Simulation summary

At the GGA-PBEsol level, the TlAgI₂ (100) surface (space group I4/mcm) (thickness t = 12.3 Å) shows a VBM depth below vacuum of 5.8 eV.

At the GGA-PBEsol level, Pd₅V (space group Cmmm) shows a volume of 14 Å^3/atom.